{"compound": "YMg5", "space_group": "P6/mmm", "method": "DFT (PBEsol)", "energy of formation [eV/atom]": 0.0}
{"compound": "ordered In0.4Al0.6N", "space_group": "R-3m", "system": "pressure: 2.5 GPa", "method": "PET-OMat-S (machine-learned potential)", "mean lattice thermal conductivity at 300 K [W/(m K)]": 9.057, "lattice thermal conductivity across the c axis at 300 K [W/(m K)]": 10.21, "lattice thermal conductivity along the c axis at 300 K [W/(m K)]": 6.745, "mean lattice thermal conductivity at 300 K with a single isotope of each element [W/(m K)]": 9.065}
{"compound": "ZnO", "space_group": "P42/mnm", "system": "+0.8% [001] uniaxial strain", "method": "DFT (PBEsol)", "energy relative to the unstrained cell [meV/atom]": 0.261, "uniaxial stress, positive in tension [GPa]": 0.921}
{"compound": "ordered AgGaS0.5Se1.5", "space_group": "C2", "method": "DFT (PBEsol)", "remark": "without LO-TO splitting", "top optical phonon [cm-1]": 331}
{"compound": "Na2LiN9", "space_group": "C2/m", "method": "DFT (PBEsol)", "mean electronic relative permittivity": 2.484, "long-wavelength refractive index (mean over directions)": 1.576}
{"compound": "Rb2TiCl4Br2", "space_group": "I4/mmm", "system": "+0.8% biaxial strain in the (001) plane", "method": "DFT (PBEsol)", "remark": "without LO-TO splitting", "top optical phonon [cm-1]": 330}
{"compound": "CaMgAuAl", "space_group": "Cmc21", "method": "r2SCAN meta-GGA", "volume [Å³/atom]": 22}
{"compound": "TiNb2TaC3", "space_group": "R3m", "method": "r²SCAN+SOC", "density of states within about 0.2 eV of the Fermi level [states/eV per atom]": 0.514}